{"formula": "rhombohedral HgPbF6", "sg": "R-3", "xc": "GW (G0W0@HSE06)", "computed E_g [eV]": 4.48}
{"formula": "monoclinic W5Te8", "sg": "C2/m", "case": "constrained to the Cr5Te8 lattice", "xc": "AM05", "computed E_g [eV]": 0.00}